{"compound": "melt-quenched amorphous InGaZnO4 (quench rate 270 K/ps)", "system": "Ga atom (bonded to 5 O; 3.22 Å from the defect) at interstitial H (charge -1; as a hydroxyl; nearest metals Ga at 2.4 Å, In at 2.6 Å, In at 2.6 Å, Zn at 3.0 Å and Ga at 3.2 Å)", "method": "DFT (r2SCAN)", "remark": "such values missed their lab check; a learned potential made the glass; it may ionize in a larger cell; metals trap two of the electrons, and in HSE06 such forms are almost never as stable as charge +1; includes a lasting rearrangement of the glass", "quadrupole coupling C_Q of ⁷¹Ga [MHz]": -13.8, "field-gradient asymmetry η": 0.81}